Calculated properties

Calculations on silicon pyrophosphate (P63/m, no. 176) (-2% (0001) biaxial strain) with DFT (PBEsol) yield a lattice constant a of 4.644 Å, a lattice constant c of 12.12 Å, a density of 2.963 g/cm³, a mean distance to the nearest neighbour of 1.549 Å, a shortest distance from P to its first shell of neighbours of 1.519 Å and a longest distance from P to its first shell of neighbours of 1.569 Å. In experiments on unstrained SiP2O7 (AIII, monoclinic, P21/c), the density is 3.046 g/cm³ (single crystal, X-ray density, X-ray diffraction).
With LC-ωPBE, we obtain for Zn2Ti2SnO8 (C2/m) a bulk modulus of 157 GPa.
With PBEsol+DMFT, we obtain for FeNi5As (P4/mmm, no. 123) (at p = 5 GPa) a calculated band gap of 0.00 eV.
Calculations on beta-TaNO (P21/c) (+1.5% shear strain between [001] and [010]) with r2SCAN+rVV10 yield an energy relative to the unstrained cell of 0.880 meV/atom and a shear stress of 1.772 GPa.